Computed values

## interstitial oxygen in amorphous indium gallium zinc oxide (In:Ga:Zn = 3:1:1), at a site where it rests at charge 0 as a peroxide ion, with O bonded to Ga at 1.97 Å, In at 2.19 Å, and O bonded to Zn at 2.01 Å, In at 2.20 Å, Fermi level at the conduction band minimum, against ½O2
HSE06 (relaxed in HSE06) results
remark: a learned potential made the glass; not checked against measurements, and a related check on crystals missed; one site in one model
ΔE_f (charge 0): 0.89 eV
ΔE_f (charge -2): 0.05 eV

## gas-phase electron-impact dissociative ionization CuCl(NH₃) + e⁻ → NH₃⁺ + CuCl + 2e⁻
r2SCAN-D4//ωB97X-D3(BJ) results
remark: not checked against measurements
thermodynamic threshold (T = 0 K): 11.90 eV

## amorphous InGaZnO4 (cooled at 3 K/ps), O atom (bonded to 1 In, 1 Ga and 2 Zn; to 1 In, 1 Ga and 1 Zn without the defect; 3.69 Å from the defect) at an O vacancy holding one H (charge +1; as H on metal; the missing O was bonded to 1 In, 1 Ga and 2 Zn; nearest metals Zn at 1.7 Å, Zn at 1.8 Å, Ga at 2.1 Å, In at 3.0 Å and Zn at 3.2 Å)
LAK on r2SCAN geometries results
remark: such values missed their lab check; a learned potential made the glass; includes a lasting rearrangement of the glass
¹⁷O quadrupolar coupling constant C_Q: 1.75 MHz

## *CH₂F₂ → *CHF₂ + *H over Rh(111)
rev-vdW-DF2 results
remark: this method missed its lab check
activation energy from the adsorbed reactant: 0.67 eV
E_TS − E(gas-phase reactant): 0.45 eV

## initially bare Si0.5Ge0.5(100), with buckled dimers (p(2×2)), after adsorbing 3.3 Br per nm², lateral cell area of 1.23 nm²
rev-vdW-DF2//r2SCAN+rVV10 results
remark: one random arrangement of the alloy; r2SCAN+rVV10 missed its lab check on level shifts
modification-induced vacuum level shift, measured against the potential deep inside the slab: 0.56 eV

## the gas-phase reaction BH2I → BH2 + I
ωB97M-V//PBE0-D3(BJ) results
remark: not checked against measurements
ΔH_diss(298 K) of the bond: 355.2 kJ mol⁻¹
reaction Gibbs energy, Δ_rG, at T = 298 K and p = 1 bar: 319 kJ mol⁻¹
reaction Gibbs energy, Δ_rG, at T = 500 K and p = 1 bar: 294 kJ mol⁻¹
reaction Gibbs energy, Δ_rG, at T = 700 K and p = 1 bar: 269 kJ mol⁻¹

## 180° ferroelectric domain wall lying in the (10-10) plane of wurtzite ZnO, IDB* model of the zigzag inversion domain boundary, ε_11 = ε_22 = +4% (3 = polar axis)
r2SCAN+rVV10 results
remark: this method missed its lab check
lattice expansion perpendicular to the wall plane: 5 pm

## Si(111) with a full monolayer of atomic H in atop positions, ordered monolayer of the alkene C10H20 (Si-H* + R-CH=CH2 → Si-CH2CH2R*, R = octyl)
rev-vdW-DF2 results
remark: this kind of calculation missed its lab check
SAM packing density with the lowest energy per adsorbate (3.13 vs 3.91 vs 5.21): 3.91 molecules/nm²